amorphous Si3N4 with 4.3×10¹⁴ cm⁻² NH2 and 4.3×10¹⁴ cm⁻² NH, reaction N-H* + Ru(EtCp)2 → N-Ru(EtCp)* + EtCpH (Ru(EtCp)2 = bis(ethylcyclopentadienyl)ruthenium) at a full inhibitor layer of CF3COOH (bound by CF3COOH + NH2* → C2O2F3* + NH3; 3.4 per nm²), 1.16 nm² surface unit cell
functional: ωB97M-V//r2SCAN+rVV10
remark: not checked against measurements; its edge-sharing tetrahedra may be unusually reactive; one patch of a glass that a learned potential made; the slab has a lower form
transition-state energy (relative to the separated reactants): 3.50 eV
activation barrier (from the adsorbed state): 4.33 eV
shift of the transition-state energy by the inhibitor (inhibited less uninhibited surface, each at its best site): 1.51 eV
reaction energy (from the separated reactants to the adsorbed products): 2.20 eV
reaction energy (from the separated reactants to the separated products): 2.96 eV

methylated amorphous SiO2 (a model of SiOCH), with 2.8 Si-CH3 and 1.4 OH per nm², reaction [CHO2]* + Ru(tmm)(CO)3 → [CHO2]Ru(tmm)(CO)2* + CO (Ru(tmm)(CO)3 = tricarbonyl(trimethylenemethane)ruthenium) at a full inhibitor layer of HCOOH (bound by HCOOH + OH* → CHO2* + H2O; 1.4 per nm²), less one molecule per cell,, 1.45 nm² cell
functional: optB88-vdW//r2SCAN+rVV10
remark: not checked against measurements; from a constrained structure, not a true saddle; one patch of a glass that a learned potential made; the slab may have a lower form
transition-state energy (relative to the separated reactants): 1.16 eV
activation barrier (from the adsorbed state): 1.84 eV

bare W(110), reaction AlMe3 → AlMe2* + Me* (AlMe3 = trimethylaluminium) at a full inhibitor layer of butanethiol (bound by BuSH → C4H9* + S* + ½ H2; 2.7 per nm²), 1.48 nm² cell
functional: r2SCAN+rVV10
remark: not checked against measurements; the inhibitors move aside, over an unknown barrier; the top may be a constrained point on the way into the layer
transition-state energy (relative to the separated reactants): 0.15 eV

amorphous Al2O3 with 7.2×10¹⁴ OH/cm², reaction [C2H3O2]* + Hf(NMe2)4 → NMe2* + [C2H3O2]Hf(NMe2)3* (Hf(NMe2)4 = tetrakis(dimethylamido)hafnium) at a full inhibitor layer of acetic acid (bound by AcOH + OH* → C2H3O2* + H2O; 5.4 per nm²), less one molecule per cell,, 1.11 nm² surface unit cell
functional: HSE06-D3(BJ)//r2SCAN+rVV10
remark: not checked against measurements; one patch of a glass that a learned potential made; the reference layer relaxed to a lower form; the slab has a lower form
transition-state energy (relative to the separated reactants): 0.84 eV
activation barrier (from the adsorbed state): 1.85 eV

bare Ru(0001) surface, reaction Hf(OtBu)4 → Hf(OtBu)3* + OtBu* (Hf(OtBu)4 = tetrakis(tert-butoxo)hafnium) at a full inhibitor layer of butanal (bound by butanal → C4H7O* + ½ H2; 3.8 per nm²), 1.57 nm² surface unit cell
functional: rev-vdW-DF2//r2SCAN+rVV10
remark: not checked against measurements; the inhibitors move aside, over an unknown barrier
transition-state energy (relative to the separated reactants): 2.59 eV
activation barrier (from the adsorbed state): 3.50 eV
shift of the transition-state energy by the inhibitor (inhibited less uninhibited surface, each at its best site): 4.25 eV
reaction energy (from the separated reactants to the adsorbed products): 1.10 eV